O interstitial near the amorphous Al2O3/amorphous InGaZnO4 interface, d = 0.5 Å into a-InGaZnO4 (interface 2), coordination 1 O + 1 Zn for charge +2 and 1 Al + 2 In + 1 Zn for charge -2 / HSE06 (remark: one site in one model; a metastable level; includes a wider rearrangement of the stack; not converged with the cell's size; its depth differs with its charge; this method missed its lab check; includes rebonding) / vertical charge transition level above the VBM of amorphous InGaZnO4 (charge -1 → -2): 3.04 eV / relaxation energy after the vertical transition from charge -1 to -2: 1.94 eV / ΔQ (-1/-2): 8.7 amu^½ Å
interstitial In near the a-SiO2/a-InGaZnO4 interface in structure model 2, 3.7 Å from interface 2 in a-SiO2, bonded to 4 O for q = +3 and to 1 O for q = +1 / HSE06 (remark: one site in one model; a metastable level; includes a wider rearrangement of the stack; not converged with the cell's size; this method missed its lab check; includes rebonding) / vertical charge transition level above the VBM of amorphous InGaZnO4 (charge +1 → +2): 0.12 eV / relaxation energy after the vertical transition from charge +1 to +2: 1.92 eV / ΔQ (+2/+1): 19.0 amu^½ Å